Calculated properties

r2SCAN run on Hf2S (P63/mmc), +1.2% uniaxial strain along [11-20] (remark: without LO-TO splitting) finished: highest phonon wavenumber at q = 0 (without LO–TO splitting) = 315 cm-1
HSE06 run on OsGe (P213) finished: calculated lowest direct bandgap = 1.015 eV
PBEsol run on Al2SbAs (P-4m2), 4 + 4 superlattice finished: directionally averaged lattice thermal conductivity κL at room temperature = 22.87 W/m-K, 300 K lattice thermal conductivity (LTC) transverse to the c axis = 26.80 W/m-K, c-axis lattice thermal conductivity at room temperature = 15.01 W/m-K, orientation-averaged phonon thermal conductivity at room temperature for isotopically pure material = 23.10 W/m-K
HSE06 run on Nb2CrMn (Fm-3m), -1% uniaxial strain along [001] finished: lowest optical phonon frequency at Γ (imaginary shown as negative) = 238.0 cm-1
HSE06 run on ordered Mg0.5Cd0.5Te (P-4m2, tetragonal), +2.4% biaxial strain in the (001) plane finished: atomic volume = 35 A^3/atom
HISS run on Sr3PBr3 (Pm-3m, cubic) finished: electron effective mass = 0.41 m_0
MACE-MPA-0 (machine-learned potential) run on Nb4Co3Ir (I4/mmm, tetragonal) finished: polycrystalline shear wave velocity = 2.419 km s⁻¹, Debye temperature derived from elastic moduli = 330.8 K
HSE06 run on Zn2AlGa3O8 (R-3m, rhombohedral) finished: calculated VBM–CBM gap = 4.7 eV
BEEF-vdW run on 1T-NbTe2, -1.5% uniaxial strain along [1-100] finished: electronic density of states near the Fermi level (within about 0.2 eV) = 0.716 states/eV per atom, average vF = 4.070 10⁵ m/s, total energy per atom referenced to zero strain = 1.706 meV per atom, uniaxial normal stress (compression negative) = -1.233 GPa
RPA@r2SCAN run on YTaN2 (R-3m) finished: formation energy from the elements = -1.5 eV atom⁻¹
vdW-DF-cx run on Mg2Ir2P (P4/mbm, tetragonal) (remark: doubtful: it includes the strain energy of another functional's geometry) finished: formation energy from the elements = -0.4 eV atom⁻¹
GFN1-xTB (tight binding) run on Ga3BP4 (R3m, rhombohedral) (remark: without LO-TO splitting) finished: highest phonon wavenumber at q = 0 (without LO–TO splitting) = 645 cm-1
r2SCAN+SOC run on Mg4ZnCu3 (P4/mmm, tetragonal) finished: atomic volume = 16 A^3/atom
LDA run on Mg2Sc2Cu4B (I4/mmm) finished: electronic density of states near the Fermi level (within about 0.2 eV) = 0.585 states/eV per atom
mBJ run on Sr2Ca2Bi2S (I4/mmm), -3% uniaxial strain along [001] finished: calculated lowest direct bandgap = 1.248 eV
r2SCAN run on Rh3Ge2 (P-3m1) finished: ρ(300 K) = 7 μΩ·cm